compound & space group & case & theory & density of states within about 0.4 eV of the Fermi energy [states/eV per atom] \\
\hline
Al$_{4}$Ir$_{3}$Ru$_{3}$Ti$_{2}$ & Imm2, No. 44 & V$_{\mathrm{Ru}}$[0] center (site 2 of 3), 24-atom cell & rev-vdW-DF2 & 0.262 \\
WAs & Pnma & - & r2SCAN & 0.484 \\
Hf8Ni4AsP3 & Cm & - & optB88-vdW & 0.662 \\
Pd$_{5}$Ti$_{3}$ & P4/mmm, No. 123 & Hf$_{\mathrm{Ti}}$ center (next to 9 Pd and 5 Ti), 1 in 12 & vdW-DF-cx & 0.763 \\